Calculated properties

Q: What does HSE06@PBE give for In3GaP2As2 (space group Cm) (+1% uniaxial strain along [010], other dimensions held)?
A: The calculated electronic band gap is 0.8 eV.

Q: What does HSE06+D3(BJ)-ATM give for ZrSiN₂O (space group Cc) (using the GeSiN₂O cell parameters)?
A: The calculated electronic band gap is 4.5 eV.

Q: What does revPBE give for RuFeNiAl (space group F4̄3m)?
A: The calculated electronic band gap is 0.0 eV.

Q: What does HSE06@PBE give for LaLuAl₂O₆ (space group I4̄2m)?
A: The calculated electronic band gap is 5.6 eV.

Task: estimate the revPBE result for Pb₅STe₄ (space group I4/mmm) (under uniaxial strain of +3% in the [100] direction).
Answer: calculated electronic band gap 0.4 eV

Task: estimate the r2SCAN+rVV10 result for BaAl₂HfO₆ (space group R32).
Answer: calculated electronic band gap 3.8 eV

Task: estimate the vdW-DF-cx result for Hf₂ZrTiS₈ (space group P2/m) ([010]–[001] shear strain: +2.25%).
Answer: calculated electronic band gap 0.3 eV

Q: What does HSE06@PBE give for Cd₃S₂Se (space group P3m1) (under uniaxial strain of +2% in the [0001] direction)?
A: The calculated electronic band gap is 1.4 eV.